Simulation summary

CoGaMo<sub>4</sub>S<sub>3</sub>Se<sub>5</sub> (space group Cm, monoclinic)
functional: PET-OMat-S (machine-learned potential)
mean atomic volume: 19.3 Å^3/atom

cerium monoantimonide(001) slab (space group Fm-3m, cubic), 15.7 Å thick
functional: PBEsol+SOC
remark: doubtful
electronic density of states near the Fermi level (within about 0.2 eV): 4.635 states/eV per atom
largest local magnetic moment (spin contribution): 0.701 μ_B
maximum absolute m<sub>orb</sub> over all atomic sites: 0.757 μ_B

CuZnCr4S8 (space group F222), neutral S interstitial, 28-atom cell
functional: SCAN+rVV10
electronic density of states near the Fermi level (within about 0.4 eV): 0.239 states/eV per atom
spin polarization near the Fermi level: 67.53 %
M<sub>tot</sub> per cell: 22.01 μ_B
largest local magnetic moment (spin contribution): 2.910 μ_B

Hg<sub>3</sub>Te<sub>5</sub>Zn<sub>2</sub>(100) slab (space group Imm2, orthorhombic), 6.7 Å thick
functional: HSE12
calculated band gap: 2.04 eV

Ir<sub>2</sub>PdZr (space group P4/mmm, tetragonal), neutral missing Pd atom, 32-atom simulation cell
functional: DFT (r2SCAN)
electronic density of states near the Fermi level (within about 0.4 eV): 0.715 states/eV per atom

Pd<sub>2</sub>PtZr(001) slab (space group Cmcm, orthorhombic), 4.6 Å thick
functional: DFT (r2SCAN)
surface energy σ: 1.73 J/m^2

GeO<sub>8</sub>Sn<sub>2</sub>Zn<sub>2</sub>(100) slab (space group C2/m, monoclinic), 10.4 Å thick
functional: DFT (r2SCAN)
remark: doubtful: it includes the strain energy of another functional's geometry
surface energy σ: 0.35 J/m^2

BiTeY<sub>2</sub>(11-20) slab (space group R-3m, rhombohedral), 6.6 Å thick
functional: AM05
electronic density of states near the Fermi level (within about 0.2 eV): 0.479 states/eV per atom

Cl<sub>5</sub>ILi<sub>4</sub>Tl<sub>2</sub> (space group I-42m, tetragonal)
functional: DFT (PBEsol)
formation enthalpy: -1.46 eV/atom

AsGa<sub>2</sub>In<sub>3</sub>Sb<sub>4</sub>(100) slab (space group Imm2, orthorhombic), 8.9 Å thick
functional: HISS
remark: doubtful: it includes the strain energy of another functional's geometry
surface energy σ: 0.52 J/m^2

ScPd6PbGe (space group P-6)
functional: DFT (PBEsol)
mean atomic volume: 16.1 Å^3/atom

dititanium trioxide (space group Immm, orthorhombic), O-site N (site 1 of 2), 1 out of 27
functional: DFT (r2SCAN)
length of lattice vector a: 2.963 Å
length of lattice vector b: 3.926 Å
cell parameter along the c axis: 9.072 Å
average distance from the impurity site to the 4 nearest atoms: 1.961 Å
lattice volume change on a per-atom basis: 0.477 %

MoTa<sub>3</sub>W<sub>3</sub> (space group Cm, monoclinic)
functional: DFT (r2SCAN)
electronic density of states near the Fermi level (within about 0.4 eV): 0.619 states/eV per atom

Ba<sub>3</sub>O<sub>4</sub>Sr (space group Cmmm, orthorhombic), O-site S (next to 4 Ba and 2 Sr), 25% S substitution
functional: hybrid DFT (HSE06)
calculated largest E<sub>g</sub> near the Fermi energy: 3.548 eV
calculated highest occupied to lowest unoccupied eigenvalue gap: 3.548 eV

AgIn<sub>5</sub>Y<sub>3</sub> (space group P31m, trigonal), neutral native In interstitial, 27-atom simulation cell
functional: DFT (r2SCAN)
largest displacement magnitude among host-lattice atoms: 2.045 Å

LaPdGa2Ge (space group C2)
functional: AM05
electronic density of states near the Fermi level (within about 0.4 eV): 0.276 states/eV per atom